DFT results

ZrTiSi<sub>2</sub> [Pmn2<sub>1</sub>]
functional: optB88-vdW
density of states within about 0.2 eV of the Fermi level: 0.305 states/eV per atom